Computed values

Ge2BiGaTe5 in R3m, at 3 GPa by rev-vdW-DF2 -> volume per atom 27 Å3/atom